With r²SCAN+rVV10, we obtain for a ferroelectric o-phase (Pca21) Hf$_{0.5}$Zr$_{0.5}$O$_2$ (001) layer between two grounded Zr (0001) contacts (8 cation planes thick, ordered alloy, hcp Zr strained to fit the film, abrupt single-domain model, polarization counted from cubic fluorite, polarized from bottom to top, with one O moved from the film's outermost layer into the electrode at the top interface, one per 79 Å², neutral cell) (remark: this method missed its lab check; the electrode is strained by up to 6.6%; an electrode reconstructed) a net energy of relocating that O atom into the electrode of -0.23 eV.